First-principles data

melt-quenched amorphous Zn₀.₅₅Ga₀.₂₈Zr₀.₁₇O₁.₃₁
functional: r2SCAN+rVV10
remark: a learned potential made the glass
site-averaged Ga Born charge: 2.93 e
site-averaged O Born charge: -2.16 e
site-averaged Zn Born charge: 2.15 e
site-averaged Zr Born charge: 4.89 e

amorphous In66Zn34 oxide
functional: r2SCAN+rVV10
remark: a learned potential made the glass
site-averaged In Born charge: 3.20 e
site-averaged O Born charge: -2.13 e
site-averaged Zn Born charge: 2.12 e

amorphous Al75Sr15La10 oxynitride with 36% N
functional: r2SCAN+rVV10
remark: a learned potential made the glass
site-averaged Al Born charge: 2.53 e
site-averaged La Born charge: 3.87 e
site-averaged N Born charge: -2.39 e
site-averaged O Born charge: -2.10 e
site-averaged Sr Born charge: 2.51 e

melt-quenched amorphous Ta₀.₃₁Ti₀.₂₇Zr₀.₂₇Y₀.₁₅O₂.₀₈
functional: r2SCAN+rVV10
remark: a learned potential made the glass
site-averaged O Born charge: -2.51 e
site-averaged Ta Born charge: 5.89 e
site-averaged Ti Born charge: 4.99 e
site-averaged Y Born charge: 4.13 e
site-averaged Zr Born charge: 5.33 e

melt-quenched amorphous Te₀.₅S₀.₃Si₀.₁₅As₀.₀₅
functional: r2SCAN+rVV10
remark: a learned potential made the glass; the alloy has partly unmixed
site-averaged As Born charge: 1.48 e
site-averaged S Born charge: -1.48 e
site-averaged Si Born charge: 2.59 e
site-averaged Te Born charge: -0.03 e

melt-quenched amorphous La₀.₆₃Zr₀.₁₆Hf₀.₁₂Ti₀.₀₉O₁.₆₉
functional: r2SCAN+rVV10
remark: a learned potential made the glass
site-averaged Hf Born charge: 4.84 e
site-averaged La Born charge: 4.16 e
site-averaged O Born charge: -2.60 e
site-averaged Ti Born charge: 4.33 e
site-averaged Zr Born charge: 4.94 e

melt-quenched amorphous Ta₀.₅₉Y₀.₂₂La₀.₁₉O₂.₀₉
functional: r2SCAN+rVV10
remark: a learned potential made the glass
site-averaged La Born charge: 4.37 e
site-averaged O Born charge: -2.43 e
site-averaged Ta Born charge: 5.73 e
site-averaged Y Born charge: 4.06 e

melt-quenched amorphous silicon boron oxynitride (B/(Si+B) = 0.47, N/(N+O) = 0.25)
functional: r2SCAN+rVV10
remark: a learned potential made the glass; the cells have voids
site-averaged B Born charge: 2.10 e
site-averaged N Born charge: -1.92 e
site-averaged O Born charge: -1.66 e
site-averaged Si Born charge: 3.26 e

melt-quenched amorphous Si₀.₆₈Al₀.₂₁B₀.₁₁O₁.₈₄
functional: r2SCAN+rVV10
remark: a learned potential made the glass
site-averaged Al Born charge: 2.68 e
site-averaged B Born charge: 2.23 e
site-averaged O Born charge: -1.61 e
site-averaged Si Born charge: 3.18 e

amorphous Ta71Zr29 oxide
functional: r2SCAN+rVV10
remark: a learned potential made the glass
site-averaged O Born charge: -2.51 e
site-averaged Ta Born charge: 6.11 e
site-averaged Zr Born charge: 5.42 e

melt-quenched amorphous silicon-carbon-nitrogen-hydrogen (35 at.% Si, 11 at.% C, 33 at.% N and 21 at.% H, 2.278 g/cm3)
functional: r2SCAN+rVV10
remark: a learned potential made the glass
site-averaged C Born charge: -1.65 e
site-averaged H Born charge: -0.10 e
site-averaged N Born charge: -2.38 e
site-averaged Si Born charge: 2.81 e

melt-quenched amorphous Ge₀.₄₂S₀.₃₅Se₀.₂₃
functional: r2SCAN+rVV10
remark: a learned potential made the glass
site-averaged Ge Born charge: 2.30 e
site-averaged S Born charge: -1.74 e
site-averaged Se Born charge: -1.53 e

melt-quenched amorphous Se₀.₅₆Ge₀.₄₄
functional: r2SCAN+rVV10
remark: a learned potential made the glass
site-averaged Ge Born charge: 2.27 e
site-averaged Se Born charge: -1.79 e

melt-quenched amorphous Al₀.₄₆La₀.₃₈Hf₀.₁₆O₁.₅₈
functional: r2SCAN+rVV10
remark: a learned potential made the glass
site-averaged Al Born charge: 2.74 e
site-averaged Hf Born charge: 4.60 e
site-averaged La Born charge: 4.04 e
site-averaged O Born charge: -2.23 e

melt-quenched amorphous In₀.₅₇Zn₀.₂₉Al₀.₁₄O₁.₃₅
functional: r2SCAN+rVV10
remark: a learned potential made the glass
site-averaged Al Born charge: 2.82 e
site-averaged In Born charge: 3.22 e
site-averaged O Born charge: -2.10 e
site-averaged Zn Born charge: 2.13 e

melt-quenched amorphous Hf₀.₅₈La₀.₂₁Ti₀.₂₁O₁.₉
functional: r2SCAN+rVV10
remark: a learned potential made the glass
site-averaged Hf Born charge: 5.01 e
site-averaged La Born charge: 4.33 e
site-averaged O Born charge: -2.54 e
site-averaged Ti Born charge: 4.67 e